| Crystal | Case | Method | Remark | Result |
|---|---|---|---|---|
| ZnO (zinc oxide) | C replacing O (C_O), N↑ − N↓ equivalent to 0 μB at q = +6 and 1 μB at q = +5, higher-lying local minimum at q = +6 | HSE06 | one charge is never the lowest (negative U); an unsure charge correction; one vibration describes it poorly; from an extrapolated curve; such barriers missed their lab check, and real ones can be far lower | electron capture barrier from Marcus theory (initial charge state +6) 0.02 eV; activation barrier for capture of a hole at charge +5, Marcus model 0.04 eV |
| rhombohedral LAO | interstitial H (Hᵢ), overall spin moment 1 μB when the defect charge is 0, 0 μB when it is -1 | HISS | one charge is never the lowest (negative U); other motions may carry the capture; one vibration describes it poorly; such barriers missed their lab check, and real ones can be far lower | activation barrier for capture of a hole at charge -1, Marcus model 0.51 eV |